First-principles data

[r²SCAN] Sc3Ni4Ge4 (Immm): lightness in the CIE L*a*b* color space = 76, redness (a*) = -1, b* = 1, CIELAB chroma C* = 2